Calculated properties

Calculations on FeZn₂O₃ in C2/c with PBE+U yield a largest atomic spin magnetic moment of 3.720 μB.